Computed values

At the DFT-r2SCAN level, zirconium(III) nitride (space group Fm$\bar{3}$m) (uniaxial deformation normal to the (110) planes, Poisson effect suppressed) shows a minimum eigenvalue of the acoustic tensor at 12% tensile strain of 62.6 GPa and a minimum eigenvalue of the acoustic tensor at 15% tensile strain of 34.3 GPa.